At the LDA level, a (11-20)-oriented surface of InAlAsSb in P3m1, no. 156 (4.3 Å thick layer) (remark: doubtful: it includes the strain energy of another functional's geometry) shows a surface energy of 0.54 J/m2.
According to revPBE+D3(BJ), a (010)-oriented surface of CdHg2Te3 in Imm2, no. 44 (6.9 Å thick layer) (remark: doubtful: the reference from which the result counts may be unsound) has a surface energy of 0.44 J/m2.